Calculated properties

1. reaction SiF2(CH3)(N(CH3)2) + HF → SiF3N(CH3)2 + CH4 in the gas phase: ωB97M-V//ωB97X-D3(BJ) (remark: this method missed its lab check on activation energies) H(TS) − H(separated reactants) at 298 K on the singlet (S = 0) surface 124.9 kJ mol⁻¹
2. monoclinic HfO2 (P21/c), Ti on Hf's site next to a vacancy of O, in its lowest form at each charge: r²SCAN (remark: the supercell may bias an open shell's anisotropy; not checked against measurements) rate of change of formation energy with (001) in-plane biaxial tensile strain at charge 0 46 meV/%, strain coefficient of the formation energy for uniaxial stress along [100], tension positive, charge state q = 0 3 meV/%
3. amorphous Al2O3 sandwiched between W(110) electrodes with 6.2 additional O atoms/nm², O atom (bonded to 3 Al at 1.75 to 1.80 Å; 2.4 Å from the defect's centre; 3.4 Å into the amorphous Al2O3 from the electrode's outer plane) at F on O's site (1.8 Å into the amorphous Al2O3 from the electrode's outer plane) in a stack: PBEsol ΔSCF on r2SCAN geometries (remark: atoms' shifts narrowly missed their lab check; one small model of the interface; the stack has a lower, rebuilt form; includes a wider rearrangement of the stack; atoms move off their sites; the oxide's binding energies are probably too high) O 1s core-electron binding energy (CEBE) from the Fermi level, with one-line calibration to experiment 531.64 eV
4. MoP (P-6m2), Ge migration by the interstitial mechanism: r²SCAN Bader atomic charge of germanium in the transition-state configuration -0.07 e, m_Ge at the TS 0 Bohr magnetons, relaxation volume at the saddle point 18.6 Å3, minimum Ge-P distance at the transition state 2.27 Å, minimum Ge-Mo distance at the transition state 2.44 Å
5. symmetric [1-10] tilt boundary Σ19 (116) with Sn solute in its core in body-centred cubic Mo, boundary loaded with 1.63 solute atoms per nm²: GGA-PBEsol (remark: the same calculation in r2SCAN missed its lab check) energy change on moving the solute from its most stable bulk Mo site to the most stable segregation site (negative if bound) -1.18 eV
6. 2H-MoTe2, I-for-Te substitution: HSE06 (remark: this method missed its lab check on levels) full width at half maximum of the emission band at 300 K for hole capture at charge 0 0.24 eV
7. In-Zn-O in the amorphous phase (In:Zn at. ratio 1:2), In atom (bonded to 6 O; 2.59 Å from the defect) at interstitial H (charge -1; as a hydroxyl; nearest metals In at 2.5 Å, In at 2.6 Å, In at 2.8 Å, In at 2.9 Å and In at 3.3 Å): LAK on r2SCAN geometries (remark: such values missed their lab check, which had only other elements; a learned potential made the glass; metals trap two of the electrons, and in HSE06 such forms are almost never as stable as charge +1; includes a lasting rearrangement of the glass; the sign means little, as η is near 1) ¹¹⁵In C_Q -158 MHz
8. amorphous Ga-Zn oxide (Ga:Zn = 5:1), O atom (of a hydroxyl; neighbours Ga at 1.89 Å (which has 4 O), Ga at 1.89 Å (4 O); H at 0.973 Å; 0.97 Å from the defect) at interstitial H (charge +1; as a hydroxyl; nearest metals Ga at 2.4 Å, Ga at 2.4 Å, Ga at 2.8 Å, Ga at 3.0 Å and Ga at 3.1 Å), 1 eV broadening, energy scale calibrated to ZnO's measured peak: r2SCAN with a full core hole (remark: such values missed their lab check; a learned potential made the glass) O K-edge absorption onset at a cross section of 0.25 Mb 534.91 eV, spectral centroid E_c of the oxygen K-edge absorption in the range 528 to 548 eV 539.57 eV, energy position E_max of the only O K-edge XAS maximum 537.2 eV
9. free-standing θ-Al2O3(010) slab (C2/m) with 10 cation layers, indexed in a 11.8 × 2.9 × 5.6 Å basis, double-sided H2O adsorption, 6 per side per 64 Å² cell: r2SCAN+rVV10 (remark: not checked against measurements; sensitive to the arrangement of H; the k-mesh can miss a band edge) E_vac − E_CBM(bulk) averaged over both faces 0.22 eV
10. RuO2 (P42/mnm), interstitial Ar, most stable site, Ar next to 7 O and 1 Ru, host Ru displaced off the lattice sites, Ar taken from Ar gas: PBEsol on rescaled r2SCAN geometries (remark: not checked against measurements; run without spin, though r2SCAN would give the crystal moments; the small cell strains the interstitial, raising its energy) dissolution energy neglecting zero-point vibrations 8.19 eV, zero-point-corrected dissolution energy (zero-point term from r²SCAN) 8.25 eV
11. gaseous Zr(MeCp)(OMe), name: methoxo(methylcyclopentadienyl)zirconium: G0W0@ωB97X-D3(BJ)//ωB97X-D3(BJ) (remark: not checked against measurements) ionization energy of occupied level 7, counted from the highest, degenerate levels grouped 12.7 eV, ionization energy of occupied level 8, counted from the highest, degenerate levels grouped 13.5 eV, ionization energy of occupied level 9, counted from the highest, degenerate levels grouped 14.5 eV, ionization energy of occupied level 10, counted from the highest, degenerate levels grouped 14.6 eV, ionization energy of occupied level 11, counted from the highest, degenerate levels grouped 14.9 eV, ionization energy of occupied level 12, counted from the highest, degenerate levels grouped 14.9 eV
12. ordered Hf0.5Zr0.5O2 (No. 7), pair made of a La-for-Hf substitution and a H interstitial defect, polar orthorhombic phase, Hf and Zr in alternate (001) planes, charge 0, atom: Zr with 7 O at 2.03 to 2.32 Å, 3.8 Å from the defect: r²SCAN ground-state q_Bader(Zr) 2.65 e, change in Zr Bader charge relative to the perfect crystal -0.02 e
13. bare Si0.5Ge0.5(100) with buckled dimers (p(2×2)), etch step (*Ge)(*GeF)(*Si)SiF → (*Ge)(*Si)SiF2 + *Ge (F moving from its neighbour; once the site has reacted with 1 F2), cell area 1.22 nm²: r2SCAN+rVV10 (remark: one random arrangement of the alloy) ZPE correction to the activation barrier -0.02 eV, zero-point correction to the reaction energy 0.00 eV
14. interstitial O near the interfaces of the HfO2/SiO2 stack on Si(110), 4.1 Å into the amorphous HfO2 from interface 3, the second interface of SiO2 with HfO2, bonded to 2 Hf + 1 O at charge 0, bonded to 3 Hf at charge -2, Fermi level at the VBM of Si, against O2 molecules: r²SCAN (remark: one site in one model; the defect moves or rebonds away from this site; its depth differs with its charge; not checked against measurements) E_f (q = -2) -3.10 eV
15. Cs/1T-TiS2 monolayer with one upper-face S monovacancy (one Cs atom, no substrate), relaxed adsorption geometry, approach from above: r2SCAN+rVV10 (remark: this method missed its lab check) h above the central plane of the sheet 3.21 Å
16. 6L MoS2 with layer sequence AbA–BcB–CaC–BcB–AbA–BcB (bottom to top), stacking written from the bottom layer up, anion sites capitalized: r2SCAN+rVV10 a (fixed at the monolayer value) 3.171 Å, electrostatic potential of the top vacuum region relative to the bottom one -54.2 mV, vertical 2D polarization (up is positive) -0.480 pC/m